DFT results

Within DFT-PBE, BiLiSe$_2$ (#99) (remark: doubtful: it includes the strain energy of another functional's geometry) is found to have an energy of formation of -0.63 eV/atom.
Within DFT-PBE, Co$_4$CaO$_8$ (#166) is found to have a net moment of 0.15 μB/atom.
InAlTi$_6$C$_2$ (#51) ((100) in-plane biaxial strain of +1.5%) was studied in DFT-PBEsol, where its volume equals 14.8 Å³/atom.
Within DFT-PBEsol, Ti2WAl9 (P4/mmm) (-1.6% uniaxial strain along [001]) is found to have a density of states within about 0.4 eV of the Fermi level of 0.603 states/eV per atom.